{"compound": "gaseous NbCl4(OiPr)⁺", "system": "doublet, cation of: tetrachloro(isopropoxo)niobium", "method": "ωB97X-D3(BJ)", "remark": "the ion is at best metastable", "zero-point energy [eV]": 2.839}